Calculated properties

TiNbO4 (I-4m2) / GGA-PBEsol / density of states within about 0.2 eV of the Fermi level 0.586 states/eV per atom / spin polarisation near the Fermi level 53.89 % / largest spin moment on one atom 0.384 μB
Hf4N3 (I4/mmm), (100) face, thickness t = 9.1 Å / GGA-PBEsol / work function 2.49 eV